Simulation summary

compound	case	theory	remark	Fermi contact term of the ⁶⁹Ga nucleus [MHz]	principal hyperfine parameter Aii(⁶⁹Ga), smallest by absolute value [MHz]	⁶⁹Ga HFC tensor principal value of intermediate magnitude [MHz]	⁶⁹Ga hyperfine tensor eigenvalue of greatest magnitude [MHz]
Ga2O3 with an amorphous structure	Ga atom (neighbours O at 1.82, 1.85, 1.90, 1.92 and 2.25 Å; nearest metal Ga at 2.82 Å; 4.59 Å from the defect) at an O vacancy (charge +1; the missing O was bonded to 3 Ga; nearest metals Ga at 1.9 Å, Ga at 2.2 Å, Ga at 2.6 Å, Ga at 2.7 Å and Ga at 2.9 Å)	LAK on r²SCAN geometries	not checked against measurements; a learned potential made the glass; the isotropic part lacks core polarization; this form is never the stable one in HSE06	123	118	119	132
amorphous GaZnO_x (Ga/Zn = 1/1)	Ga atom (neighbours O at 1.92, 1.96, 2.02, 2.08, 2.10 and 2.21 Å; nearest metal Zn at 2.96 Å; 4.66 Å from the defect) at an O vacancy (charge +1; the missing O was bonded to 1 Ga and 2 Zn; nearest metals Zn at 1.7 Å, Ga at 1.9 Å, Zn at 2.1 Å, Ga at 3.1 Å and Ga at 3.4 Å)	DFT-r2SCAN	not checked against measurements; a learned potential made the glass; this method's Ga and In couplings were 30 to 70% too small in two measured radicals; the isotropic part lacks core polarization; this form is never the stable one in HSE06	24.4	23.5	23.6	26.2
amorphous InGaO_x (In/Ga = 1/5)	Ga atom (neighbours O at 1.91, 1.92, 1.94, 1.96 and 1.97 Å; nearest metal Ga at 3.15 Å; 4.36 Å from the defect) at an O vacancy (charge +1; the missing O was bonded to 4 Ga; nearest metals Ga at 1.9 Å, Ga at 2.2 Å, Ga at 2.3 Å, Ga at 2.4 Å and Ga at 3.5 Å)	LAK on r²SCAN geometries	not checked against measurements; a learned potential made the glass; it may ionize in a larger cell; the isotropic part lacks core polarization; this form is never the stable one in HSE06	161	158	158	167
amorphous InGaZnO4 of low density (5.24 g/cm³)	Ga atom (neighbours O at 1.83, 1.84 and 1.86 Å; nearest metal Ga at 3.06 Å; 1.82 Å from the defect) with the most spin in its sphere at an O vacancy (charge +1; the missing O was bonded to 2 In and 1 Ga; nearest metals Ga at 1.8 Å, In at 2.3 Å, In at 2.4 Å, Ga at 3.2 Å and In at 3.4 Å)	DFT-r2SCAN	not checked against measurements; a learned potential made the glass; this method's Ga and In couplings were 30 to 70% too small in two measured radicals; the isotropic part lacks core polarization; this form is never the stable one in HSE06	2119	2051	2054	2251
amorphous In-Ga oxide (In:Ga = 1:2)	Ga atom (neighbours O at 1.88, 1.90, 1.94, 1.97 and 2.19 Å; nearest metal In at 3.12 Å; 3.05 Å from the defect) at an O vacancy holding two H (charge +1; as two H on metals; the missing O was bonded to 1 In and 2 Ga; nearest metals Ga at 1.8 Å, In at 2.4 Å, In at 3.1 Å, Ga at 3.3 Å and Ga at 3.4 Å)	HSE06 on r²SCAN geometries	a learned potential made the glass; this method's Ga and In couplings were 30 to 70% too small in two measured radicals; the isotropic part lacks core polarization; this form is never the stable one in HSE06	-17.1	-13.8	-18.2	-19.5
amorphous GaZnO_x (Ga/Zn = 5/1)	Ga atom (neighbours O at 1.86, 1.91 and 1.91 Å; H at 1.95 Å; nearest metal Ga at 2.96 Å; 1.69 Å from the defect) with the most spin in its sphere at an O vacancy holding one H (charge 0; as H on metal; the missing O was bonded to 3 Ga; nearest metals Ga at 1.7 Å, Ga at 2.2 Å, Ga at 2.3 Å, Zn at 3.2 Å and Ga at 3.5 Å)	HSE06 on r²SCAN geometries	not checked against measurements; a learned potential made the glass; this method's Ga and In couplings were 30 to 70% too small in two measured radicals; the isotropic part lacks core polarization; this form is never the stable one in HSE06	2810	2747	2749	2932
amorphous indium gallium zinc oxide with an atomic ratio of In:Ga:Zn = 1:2:1	Ga atom (neighbours O at 1.84, 1.85 and 1.91 Å; nearest metal Zn at 2.71 Å; 1.87 Å from the defect) with the most spin in its sphere at an O vacancy (charge +1; the missing O was bonded to 2 In and 1 Ga; nearest metals Ga at 1.9 Å, In at 2.2 Å, In at 2.3 Å, Zn at 2.9 Å and In at 3.7 Å)	LAK on r²SCAN geometries	not checked against measurements; a learned potential made the glass; the isotropic part lacks core polarization; this form is never the stable one in HSE06	1658	1596	1599	1781
amorphous In-Ga-Zn oxide (In:Ga:Zn = 1:3:2)	Ga atom (neighbours O at 1.84, 1.85, 1.87 and 1.88 Å; nearest metal In at 3.00 Å; 2.71 Å from the defect) at interstitial H (charge 0; as H on metal; nearest metals In at 2.2 Å, Ga at 2.7 Å, Ga at 2.9 Å, Zn at 3.0 Å and Zn at 3.0 Å)	HSE06 on r²SCAN geometries	a learned potential made the glass; this method's Ga and In couplings were 30 to 70% too small in two measured radicals; the isotropic part lacks core polarization; this form is never the stable one in HSE06	-19.8	-19.3	-19.9	-20.3